Li4MnNb2O12W (No. 1) by r2SCAN+U => average spin moment ms per Mn site including the moments it induces 3 Bohr magnetons
CuMnO14P4Ra2 (No. 1) by r2SCAN+U => average spin moment ms per Cu site including the moments it induces 1 Bohr magnetons, average spin moment ms per Mn site including the moments it induces 5 Bohr magnetons
CoCs2F6Tl (No. 71) by r2SCAN+U => average spin moment ms per Co site including the moments it induces 4 Bohr magnetons
C2Ca2CoN2 (No. 72) by DFT-r2SCAN => average spin moment ms per Co site including the moments it induces 0.60 Bohr magnetons
CoMg14NiO16 (No. 123) by DFT-r2SCAN => average spin moment ms per Ni site including the moments it induces 1.93 Bohr magnetons, average spin moment ms per Co site including the moments it induces 2.94 Bohr magnetons
Li3TcO4 (Pmmn) by DFT-r2SCAN => average spin moment ms per Tc site including the moments it induces 1.73 Bohr magnetons
chromium(III) tantalate (No. 65) by r2SCAN+U => average spin moment ms per Cr site including the moments it induces 3 Bohr magnetons
Li5O6Os (No. 12) by DFT-r2SCAN => average spin moment ms per Os site including the moments it induces 1 Bohr magnetons